DFT results

Crystal & Symmetry & System & Theory & Remark & Result \\
\hline
Hf4TaNb3N8 & Pm & - & PBEsol & - & density of states within about 0.4 eV of the Fermi level 0.273 states/eV per atom \\
MnFe6Pt3Ni4 & P4mm & Co substituting for Fe (site 4 of 6), 16.7% Co & r²SCAN & doubtful & lattice constant c 24.70 Å \\
Mn$_2$GeI$_6$ & P$\bar{3}$1m, #162 & - & r²SCAN & not the ground state & net moment 1.11 μB/atom \\
ordered Mg$_{0.25}$Zn$_{0.75}$O & I4/mmm, #139 & (100) face, film 8.5 angstroms in thickness & PBEsol & - & electron affinity 3.77 eV \\
Hf6Zr2CN7 & Pmmm & P substituting for N (site 5 of 5), 1 in 14 & optB88-vdW & - & density of states within about 0.4 eV of the Fermi level 0.293 states/eV per atom \\
HgZn4STe4 & R3m & - & PBEsol & - & shear modulus (Hill average) 20.83 GPa; Young's modulus (Hill average) 54.95 GPa; elastic constant C11 79.65 GPa; elastic constant C12 35.28 GPa; elastic constant C13 32.42 GPa; elastic constant C33 96.41 GPa \\
ordered Sn$_{0.1}$Si$_{0.9}$ & Cm, #8 & Al substitutional on Si (site 4 of 5), substituted fraction x = 1/45 & BEEF-vdW & doubtful: it includes the strain energy of another functional's geometry & substitution energy 0.57 eV \\
NbMo & Pm$\bar{3}$m, #221 & (110) face, film 11.3 angstroms in thickness & PBEsol & - & density of states within about 0.2 eV of the Fermi level 0.833 states/eV per atom \\
chalcopyrite CuGaTe$_2$ & I$\bar{4}$2d, #122 & Zr substitutional on Ga, substituted fraction x = 1/8 & r²SCAN & - & net spin moment of the cell 1 μB; largest spin moment on one atom 0.571 μB \\
Ba$_2$PtGa & R3m, #160 & neutral Ga-site vacancy, 28-atom supercell, elemental reference states & PET-MAD-S 1.6 (machine-learned potential) & - & defect formation energy 1.05 eV \\
La$_2$YIn$_3$Se$_6$ & C2/m, #12 & - & PBEsol & - & elastic Debye temperature 208.8 K; hole mass (harmonic mean over directions) 0.249 m_e \\
Pd$_2$NiAu & R$\bar{3}$m, #166 & (11$\bar{2}$0) face, film 4.1 angstroms in thickness & HSE06 & - & calculated band gap 0.00 eV \\
ordered Hf$_{0.5}$Ti$_{0.5}$Pd$_2$ & Cmmm, #65 & - & HSE06 & - & calculated band gap 0.00 eV \\
Y2Ir4GeSi3 & P-4m2 & neutral Ge-on-Ir antisite (site 2 of 3), 30-atom cell & HSE06 & - & density of states within about 0.4 eV of the Fermi level 0.366 states/eV per atom \\
Rh$_2$Ni$_2$AsP & P4mm, #99 & Bi substitutional on As, substituted fraction x = 1/4 & PBEsol & - & substitution energy 2.18 eV \\
A15 Ti$_3$Au & - & Li substitutional on Ti, substituted fraction x = 1/24 & PBEsol & - & substitution energy 1.44 eV \\